First-principles data

tetragonal AgGaSiSe4 (I-4, #82) by r2SCAN+rVV10 -> root-mean-square displacement of selenium along the c axis at 298 K 0.112 Å, Se RMS displacement ⊥ c at 298 K 0.107 Å
tetragonal Li2CaSiO4 (lithium calcium orthosilicate) (I-42m, #121) by r²SCAN -> root-mean-square displacement of lithium along the c axis at 298 K 0.111 Å, Li RMS displacement ⊥ c at 298 K 0.093 Å, root-mean-square displacement of calcium along the c axis at 298 K 0.096 Å, Ca RMS displacement ⊥ c at 298 K 0.077 Å, root-mean-square displacement of silicon along the c axis at 298 K 0.069 Å, Si RMS displacement ⊥ c at 298 K 0.060 Å
monoclinic YWN3 (C2/c, #15) by r²SCAN -> RMS atomic displacement (Y, a axis, 298 K) 0.085 Å, root-mean-square displacement of yttrium atoms along b at 298 K 0.075 Å, root-mean-square displacement of yttrium along the c axis at 298 K 0.075 Å, RMS atomic displacement (W, a axis, 298 K) 0.062 Å, root-mean-square displacement of tungsten atoms along b at 298 K 0.071 Å, root-mean-square displacement of tungsten along the c axis at 298 K 0.063 Å
monoclinic triiron tetraselenide by r2SCAN+rVV10 -> RMS atomic displacement (Fe, a axis, 298 K) 0.125 Å, root-mean-square displacement of iron atoms along b at 298 K 0.106 Å, root-mean-square displacement of iron along the c axis at 298 K 0.115 Å, RMS atomic displacement (Se, a axis, 298 K) 0.100 Å, root-mean-square displacement of selenium atoms along b at 298 K 0.092 Å, root-mean-square displacement of selenium along the c axis at 298 K 0.096 Å
monoclinic OsSbTe (P21/c, #14) by r²SCAN -> RMS atomic displacement (Os, a axis, 298 K) 0.054 Å, root-mean-square displacement of osmium atoms along b at 298 K 0.052 Å, root-mean-square displacement of osmium along the c axis at 298 K 0.052 Å, RMS atomic displacement (Sb, a axis, 298 K) 0.062 Å, root-mean-square displacement of antimony atoms along b at 298 K 0.060 Å, root-mean-square displacement of antimony along the c axis at 298 K 0.063 Å
orthorhombic KBaPS4 (Pnma, #62) by r2SCAN+rVV10 -> RMS atomic displacement (P, a axis, 298 K) 0.135 Å, root-mean-square displacement of phosphorus atoms along b at 298 K 0.109 Å, root-mean-square displacement of phosphorus along the c axis at 298 K 0.116 Å, RMS atomic displacement (S, a axis, 298 K) 0.160 Å, root-mean-square displacement of sulfur atoms along b at 298 K 0.147 Å, root-mean-square displacement of sulfur along the c axis at 298 K 0.140 Å
triclinic Gd4Zr3O12 (P1, #1) by r²SCAN -> RMS atomic displacement (O, a axis, 298 K) 0.076 Å, root-mean-square displacement of oxygen atoms along b at 298 K 0.080 Å, root-mean-square displacement of oxygen along the c axis at 298 K 0.083 Å
triclinic MgMn2GaO6 (P1, #1) by r2SCAN+U -> RMS atomic displacement (Ga, a axis, 298 K) 0.060 Å, root-mean-square displacement of gallium atoms along b at 298 K 0.062 Å, root-mean-square displacement of gallium along the c axis at 298 K 0.063 Å, RMS atomic displacement (O, a axis, 298 K) 0.068 Å, root-mean-square displacement of oxygen atoms along b at 298 K 0.067 Å, root-mean-square displacement of oxygen along the c axis at 298 K 0.071 Å
tetragonal FeOF (iron(III) oxyfluoride) (P42/m, #84) by r2SCAN+U -> root-mean-square displacement of iron along the c axis at 298 K 0.062 Å, Fe RMS displacement ⊥ c at 298 K 0.071 Å, root-mean-square displacement of oxygen along the c axis at 298 K 0.070 Å, O RMS displacement ⊥ c at 298 K 0.084 Å, root-mean-square displacement of fluorine along the c axis at 298 K 0.086 Å, F RMS displacement ⊥ c at 298 K 0.089 Å
Ba2ScInS5 (Cmc21) by r2SCAN+rVV10 -> RMS atomic displacement (Ba, a axis, 298 K) 0.090 Å, root-mean-square displacement of barium atoms along b at 298 K 0.103 Å, root-mean-square displacement of barium along the c axis at 298 K 0.107 Å, RMS atomic displacement (Sc, a axis, 298 K) 0.095 Å, root-mean-square displacement of scandium atoms along b at 298 K 0.097 Å, root-mean-square displacement of scandium along the c axis at 298 K 0.097 Å
monoclinic Rb3NpO4(OH)2·3H2O (C2/c, #15) by r²SCAN -> RMS atomic displacement (Rb, a axis, 298 K) 0.156 Å, root-mean-square displacement of rubidium atoms along b at 298 K 0.152 Å, root-mean-square displacement of rubidium along the c axis at 298 K 0.157 Å, RMS atomic displacement (Np, a axis, 298 K) 0.114 Å, root-mean-square displacement of neptunium atoms along b at 298 K 0.111 Å, root-mean-square displacement of neptunium along the c axis at 298 K 0.106 Å
orthorhombic K2PrBr5 (Pnma, #62) by r2SCAN+rVV10 -> RMS atomic displacement (K, a axis, 298 K) 0.167 Å, root-mean-square displacement of potassium atoms along b at 298 K 0.153 Å, root-mean-square displacement of potassium along the c axis at 298 K 0.173 Å, RMS atomic displacement (Pr, a axis, 298 K) 0.129 Å, root-mean-square displacement of praseodymium atoms along b at 298 K 0.107 Å, root-mean-square displacement of praseodymium along the c axis at 298 K 0.117 Å
KEr(SO4)2 (P21/c) by r²SCAN -> RMS atomic displacement (K, a axis, 298 K) 0.157 Å, root-mean-square displacement of potassium atoms along b at 298 K 0.114 Å, root-mean-square displacement of potassium along the c axis at 298 K 0.170 Å, RMS atomic displacement (Er, a axis, 298 K) 0.077 Å, root-mean-square displacement of erbium atoms along b at 298 K 0.083 Å, root-mean-square displacement of erbium along the c axis at 298 K 0.079 Å
orthorhombic Ca3Al2N4 (Pnna, #52) by r²SCAN -> RMS atomic displacement (Ca, a axis, 298 K) 0.079 Å, root-mean-square displacement of calcium atoms along b at 298 K 0.097 Å, root-mean-square displacement of calcium along the c axis at 298 K 0.088 Å, RMS atomic displacement (Al, a axis, 298 K) 0.066 Å, root-mean-square displacement of aluminum atoms along b at 298 K 0.061 Å, root-mean-square displacement of aluminum along the c axis at 298 K 0.073 Å
Ba6Te5S (C2/m) by r2SCAN+rVV10 -> RMS atomic displacement (S, a axis, 298 K) 0.122 Å, root-mean-square displacement of sulfur atoms along b at 298 K 0.121 Å, root-mean-square displacement of sulfur along the c axis at 298 K 0.122 Å
orthorhombic AgCrSnSe4 (Imma, #74) by r²SCAN -> RMS atomic displacement (Sn, a axis, 298 K) 0.113 Å, root-mean-square displacement of tin atoms along b at 298 K 0.096 Å, root-mean-square displacement of tin along the c axis at 298 K 0.098 Å, RMS atomic displacement (Se, a axis, 298 K) 0.096 Å, root-mean-square displacement of selenium atoms along b at 298 K 0.096 Å, root-mean-square displacement of selenium along the c axis at 298 K 0.095 Å